Within r2SCAN+rVV10//rev-vdW-DF2, the AlH(N(CH₃)₂)2 adsorbate on the aluminum-terminated Ni₂Al₃ (101̄1) surface (remark: the same calculation in rev-vdW-DF2 missed its lab check on binding energies) is found to have a harmonic free energy of adsorption at 10 Pa (200 °C) of -1.86 eV, a harmonic free energy of adsorption at 10 Pa (300 °C) of -1.54 eV and a harmonic free energy of adsorption at 10 Pa (400 °C) of -1.23 eV.

Within r2SCAN+rVV10//rev-vdW-DF2, Rh(acac)(CO)₂(ads) on Rh(100) (acac: acetylacetonate) (remark: the same calculation in rev-vdW-DF2 missed its lab check on binding energies) is found to have a harmonic free energy of adsorption at 10 Pa (200 °C) of -3.37 eV, a harmonic free energy of adsorption at 10 Pa (300 °C) of -3.04 eV and a harmonic free energy of adsorption at 10 Pa (400 °C) of -2.72 eV.

Within rev-vdW-DF2, CH₄ on the Si/Ti-terminated (0001) surface of Ti₅Si₃ (remark: this method missed its lab check on binding energies; the program warned about an electronic state) is found to have a harmonic free energy of adsorption at 10 Pa (200 °C) of 0.70 eV, a harmonic free energy of adsorption at 10 Pa (300 °C) of 0.89 eV and a harmonic free energy of adsorption at 10 Pa (400 °C) of 1.07 eV.

Within rev-vdW-DF2, SiCl3OC(CH3)(CHC(CH3)(O)) adsorbed on Ni/Si-terminated NiSi(010) (axes b < a < c) (remark: this method missed its lab check on binding energies; a lower, chelated state may have been missed) is found to have a harmonic free energy of adsorption at 10 Pa (200 °C) of -0.85 eV, a harmonic free energy of adsorption at 10 Pa (300 °C) of -0.52 eV and a harmonic free energy of adsorption at 10 Pa (400 °C) of -0.20 eV.